Computed values

Crystal; Space group; Method; Heat of formation [eV atom⁻¹]; lab value
Ca3P2; C2/m; r²SCAN; -1.33; Ca3P2 (phase not stated): formation enthalpy = -506 kJ/mol (single crystal, 298 K)
AcSrS2; R-3m, rhombohedral; r²SCAN; -2.35; -
TaMoO4; P-1; HSE; -2.43; -
Ni2CoSc2Si; C2/m, monoclinic; r²SCAN; -0.63; -
W4V2O17; C2/m, monoclinic; r2SCANh; -2.26; -
AgZnAsO4; P63; r²SCAN; -1.22; -
KTh2Te2Se; P-3m1; r²SCAN; -1.57; -
Cu9SrSi4; I4/mcm, tetragonal; r²SCAN; -0.24; -
BiAc2O2; Cmce, orthorhombic; r²SCAN; -2.89; -
MgCuBa2O2SeF; P4/nmm, tetragonal; HSE06+D3; -2.54; -
Ba3TiO5; P4/ncc; r²SCAN; -3.19; -
Ba2VN3; Cmce; r²SCAN; -1.30; -
Hg2FeTi2; I4/mmm, tetragonal; r²SCAN; -0.08; -
Al7Ga6MoSb6As7O; P1, triclinic; r2SCANh; -0.39; -
FeAsO3; R-3, rhombohedral; r2SCAN+U; -1.50; -
Sc3AgS4Cl2; C2/m, monoclinic; r²SCAN; -1.94; -